We ran r2SCAN on hydrogen at an interstitial site in orthorhombic magnesium tin nitride and found that its partial atomic volume of a single added H atom is 11.7 Å³ and its change in the cell's net magnetic moment due to a single hydrogen interstitial is 0.00 μB.

When hydrogen at an interstitial site in Ba4(CN2)N2 in Pnma, No. 62 is calculated with r2SCAN, the partial atomic volume of a single added H atom is 24.1 Å³ and the change in the cell's net magnetic moment due to a single hydrogen interstitial is 0.00 μB.

When hydrogen at an interstitial site in ordered Mg0.25Hg0.75Te in P-43m, No. 215 is calculated with r2SCAN+rVV10, the partial atomic volume of a single added H atom is 24.9 Å³ and the change in the cell's net magnetic moment due to a single hydrogen interstitial is 0.00 μB.

When interstitial H in zinc-blende InP in F-43m is calculated with r2SCAN+rVV10, the partial atomic volume of a single added H atom is 10.3 Å³ and the change in the cell's net magnetic moment due to a single hydrogen interstitial is 0.93 μB.

When hydrogen at an interstitial site in low-pressure magnesium boron nitride is calculated with r2SCAN, the partial atomic volume of a single added H atom is 4.9 Å³ and the change in the cell's net magnetic moment due to a single hydrogen interstitial is 0.00 μB.

When hydrogen at an interstitial site in gadolinium copper antimonide Gd3Cu3Sb4 in I-43d, No. 220 is calculated with r2SCAN, the partial atomic volume of a single added H atom is 5.2 Å³ and the change in the cell's net magnetic moment due to a single hydrogen interstitial is 0.91 μB.

When interstitial H in InGaN2 in Pmc21 is calculated with r2SCAN, the partial atomic volume of a single added H atom is 12.3 Å³ and the change in the cell's net magnetic moment due to a single hydrogen interstitial is 0.00 μB.

When hydrogen at an interstitial site in Pt5Cu3 intermetallic in R-3m, No. 166 is calculated with r2SCAN, the partial atomic volume of a single added H atom is 3.3 Å³ and the change in the cell's net magnetic moment due to a single hydrogen interstitial is 0.00 μB.

We ran r2SCAN on interstitial H in Zr2CoCuSn2 in I-42d and found that its partial atomic volume of a single added H atom is 2.3 Å³ and its change in the cell's net magnetic moment due to a single hydrogen interstitial is 0.00 μB.

When interstitial H in Hg2SnSiP4 in I-4 is calculated with r2SCAN, the partial atomic volume of a single added H atom is 17.1 Å³ and the change in the cell's net magnetic moment due to a single hydrogen interstitial is 0.00 μB.

We ran r2SCAN+rVV10 on hydrogen at an interstitial site in mercury beryllium selenide Hg4BeSe5 in I-4, No. 82 and found that its partial atomic volume of a single added H atom is 19.3 Å³ and its change in the cell's net magnetic moment due to a single hydrogen interstitial is 0.00 μB.

When interstitial H in CeMn2Ge4O12 in P4/nbm is calculated with r2SCAN+U, the partial atomic volume of a single added H atom is 9.5 Å³ and the change in the cell's net magnetic moment due to a single hydrogen interstitial is 0.33 μB.